La3AlO (space group Pm-3m, no. 221), (110)-oriented surface, outermost layer LaAlO, subsurface 2 La
functional: r2SCAN+rVV10
electron work function: 2.6 eV

Pr5Sn3 (space group P63/mcm, no. 193), (0001)-oriented surface, outermost layer 2 Pr, subsurface Pr3Sn3
functional: r²SCAN
electron work function: 2.3 eV

rock-salt yttrium monosulphide (space group Fm-3m, no. 225), (100)-oriented surface, outermost layer YS, subsurface YS
functional: r²SCAN
electron work function: 2.2 eV

ErCu2Si2 (space group I4/mmm, no. 139), (001)-oriented surface, outermost layer Er, subsurface Si
functional: r²SCAN
electron work function: 2.4 eV

Sc4Se3S2 (space group C2/m), (101) surface, ending in Sc4Se3S2 over Sc4Se3S2
functional: r²SCAN
electron work function: 3.6 eV

Mn2FeAl (space group Imm2, no. 44), (011)-oriented surface, outermost layer a half layer of Mn, subsurface Al
functional: r²SCAN
electron work function: 3.8 eV

Ti4NbBi4 (space group I4/m, no. 87), (100)-oriented surface, outermost layer Bi, subsurface Ti
functional: r²SCAN
electron work function: 4.1 eV

Lu2CoAl3 (space group P63/mmc), (10-11) surface, ending in half a plane of Lu over Lu and 2 Al
functional: r²SCAN
electron work function: 3.0 eV

LaMg11Ag (space group C2/m, no. 12), (110)-oriented surface, outermost layer Mg, subsurface Mg3Ag
functional: r²SCAN
electron work function: 3.7 eV

RbBa4Sb3O (space group I4/mcm, no. 140), (101)-oriented surface, outermost layer a half layer of RbBa2, subsurface Sb
functional: r2SCAN+rVV10
electron work function: 2.7 eV

Mo2C (space group P-31m), (11-21) surface, ending in half a plane of C over 3 Mo
functional: r²SCAN
electron work function: 4.7 eV
experiment: Mo2C (phase not stated): work function = 4.74 eV

CaNiSi2 (space group Cmcm, no. 63), (010)-oriented surface, outermost layer a half layer of Ca, subsurface Ni
functional: r²SCAN
electron work function: 2.2 eV

Sc5As4Se (space group Immm, no. 71), (010)-oriented surface, outermost layer Sc5As4Se, subsurface Sc5As4Se
functional: r²SCAN
electron work function: 3.7 eV

ordered Ba0.5Ca0.5Sb2 (space group Pm, no. 6), (100)-oriented surface, outermost layer Ca, subsurface Sb
functional: r2SCAN+rVV10
electron work function: 2.9 eV

AgAsS (space group Pnma, no. 62), (101)-oriented surface, outermost layer S, subsurface Ag
functional: r²SCAN
electron work function: 4.6 eV

SrPdSn3 (space group I4mm, no. 107), (112)-oriented surface, outermost layer Sn, subsurface SrSn2
functional: r²SCAN
electron work function: 3.9 eV

Cr3PtN (space group P-4m2, no. 115), (100)-oriented surface, outermost layer CrPt, subsurface Cr2N
functional: r²SCAN
electron work function: 3.9 eV

BaNi2Si (space group Pmmn, no. 59), (001)-oriented surface, outermost layer Ba, subsurface Ni2Si
functional: r²SCAN
electron work function: 1.6 eV

cubic Heusler Ni2MnGa, (100)-oriented surface, outermost layer a half layer of MnGa, subsurface 2 Ni
functional: r²SCAN
electron work function: 4.0 eV

L11 PtAg, (0001)-oriented surface, outermost layer Pt, subsurface Ag
functional: r²SCAN
electron work function: 5.9 eV

La3Sn7 (space group Cmmm, no. 65), (001)-oriented surface, outermost layer La3Sn2, subsurface 5 Sn
functional: r²SCAN
electron work function: 3.0 eV

Sc2CuAl (space group P4/mmm, no. 123), (001)-oriented surface, outermost layer Sc, subsurface Cu
functional: r²SCAN
electron work function: 3.5 eV

B2 RhIn, (100)-oriented surface, outermost layer a half layer of In, subsurface Rh
functional: r²SCAN
electron work function: 4.1 eV

Co2Ir3 (space group R-3m, no. 166), (10-11)-oriented surface, outermost layer Ir, subsurface Ir and Ir
functional: r²SCAN
electron work function: 5.1 eV